{"formula": "vacuum-separated ZrO2 (110) slab containing 8 cation layers and constructed from the monoclinic structure (space group P21/c)", "case": "under -1.5% biaxial strain, clean surfaces", "xc": "one-shot HSE06 on r²SCAN+rVV10 orbitals and geometries", "remark": "not checked against measurements; the k-mesh can miss a band edge", "ionisation energy (mean of both faces) [eV]": 6.72, "electron affinity (mean of both faces) [eV]": 1.43, "computed band gap (counting any surface states) [eV]": 5.30}
{"formula": "a free-standing (011) film of 8 cation layers cut from polar orthorhombic (Pca21) Hf0.5Zr0.5O2", "case": "polar axis c, Hf and Zr in alternate planes, with 1 × (O replaced by N on the positive face and O replaced by F on the negative face) per 37 Å² cell", "xc": "r²SCAN+rVV10", "remark": "not checked against measurements; the k-mesh can miss a band edge", "ionisation energy (polarization's positive face) [eV]": 5.94, "ionisation energy (polarization's negative face) [eV]": 6.12, "electron affinity (polarization's positive face) [eV]": 2.06, "electron affinity (polarization's negative face) [eV]": 2.24, "computed band gap (counting any surface states) [eV]": 3.88}